crystal & case & theory & remark & activation energy from the adsorbed state [eV] & apparent barrier referenced to separated reactants [eV] & reverse barrier [eV] & max(E$_j$ − E$_i$) over all states i and later states j of the reaction path [eV] \\
\hline
clean Ge(001)-2×1 & reaction Si3H8(g) → Si3H7* + H* (dissociative adsorption) at neighbouring atoms of two dimers in one row (bare Ge and bare Ge), 2.56 nm² cell & RPBE//r2SCAN+rVV10 & r2SCAN+rVV10 missed its lab check on barriers & 0.12 & 0.78 & 1.17 & 0.78 \\